Calculations on YScAlN3 (space group C2/m) with SCAN yield a hole effective mass (harmonic mean over directions) of 0.423 mₑ.
With PBEsol+D3, we obtain for Ga3PO7 (space group R3m) (remark: doubtful) a hole effective mass (harmonic mean over directions) of 1.928 mₑ.
With PBE, we obtain for a freestanding sheet of BiLiBr4 (+0.5% biaxial strain in its plane) a hole effective mass (harmonic mean over directions) of 1.197 mₑ, a strain energy of 0.142 meV/atom and a mean in-plane 2D stress (positive = tensile) of 0.107 N/m.
Calculations on PtSnS2Se2 (space group P2/m) with PBE+D3(BJ) (remark: doubtful: the gap is so narrow that the bands may be inverted) yield a hole effective mass (harmonic mean over directions) of 0.273 mₑ.
Calculations on ordered In0.25Al0.75N (space group Pm) with PBEsol yield a hole effective mass (harmonic mean over directions) of 0.675 mₑ.
Calculations on BiPb2ScO6 (space group Fm-3m) with r2SCAN (remark: doubtful) yield a hole effective mass (harmonic mean over directions) of 1.556 mₑ.
With PBE+SOC, we obtain for a sheet of SiS2 (on the lattice of GeS2) a hole effective mass (harmonic mean over directions) of 0.732 mₑ.
Calculations on ordered GaP0.4As0.4Sb0.2 (space group Imm2) with PBEsol yield a hole effective mass (harmonic mean over directions) of 0.101 mₑ, a G_VRH of 42.98 GPa, a modulus of elasticity (Hill average) of 107.1 GPa, a Poisson's ratio from the Hill-averaged bulk and shear moduli of 0.246 and a calculated Vickers hardness (empirical relation) of 6.490 GPa.
With optB88-vdW, we obtain for ordered Mo0.25W0.75S2 (space group Imm2) (+1.6% biaxial strain in the (001) plane, other dimensions held) a hole effective mass (harmonic mean over directions) of 0.675 mₑ.
Calculations on ordered Sc0.25In0.25Al0.5N (space group P3m1) (-1.5% biaxial strain in the (11-20) plane) with rSCAN yield a hole effective mass (harmonic mean over directions) of 0.785 mₑ, a strain energy of 5.536 meV/atom and an average in-plane stress (tensile positive) of -4.501 GPa.
With r2SCAN+D3(BJ), we obtain for AgLiF4 (space group P2_1/c) (remark: doubtful) a hole effective mass (harmonic mean over directions) of 4.419 mₑ.
Calculations on Ge2SbBiTe5 (space group P3m1) with SCAN yield a hole effective mass (harmonic mean over directions) of 0.041 mₑ.
With PBEsol, we obtain for Rb2TeCl3Br3 (space group R3m) (+1.5% uniaxial strain along [11-20]) (remark: doubtful) a hole effective mass (harmonic mean over directions) of 1.956 mₑ.
With PBE+U, we obtain for ZrSiO4 (space group C2) (remark: doubtful) a hole effective mass (harmonic mean over directions) of 2.224 mₑ.
With PBEsol, we obtain for ordered Hg0.5Zn0.5S0.5Se0.5 (space group P3m1) (remark: doubtful: the gap is so narrow that the bands may be inverted) a hole effective mass (harmonic mean over directions) of 0.082 mₑ.
As measured, unstrained SiC (phase not stated) has a hole mass of 1 m_e (mean value). Calculations on 27R-SiC (-1% biaxial strain in the (0001) plane) with GFN1-xTB (tight binding) yield a hole effective mass (harmonic mean over directions) of 1.089 mₑ.